Task: estimate the HSE06 result for neutral antisite vanadium on the Ag sublattice in Ag2KO4V in I-42m, No. 121 (simulation box of 32 atoms).
Answer: theoretical HOMO-LUMO energy gap ΔEHL 0.000 eV, total magnetic moment per cell 4 Bohr magnetons and maximum local spin moment 1.613 Bohr magnetons

Task: estimate the HSE06 result for Te replacing Cu in infinite-layer CaCuO2 (site fraction 1/8).
Answer: density of states within about 0.4 eV of the Fermi energy 0.103 states/eV per atom

Task: estimate the TASK result for the Al2SrTe4(1 0 0) surface in P4/nbm, No. 125 (12.3 Å thick layer).
Answer: E_vac − E_CBM 2.7 eV

Task: estimate the PBEsol result for a neutral interstitial C atom in CaLa4Se5 in I4/m, No. 87 (simulation box of 30 atoms).
Answer: density of states within about 0.4 eV of the Fermi energy 0.427 states/eV per atom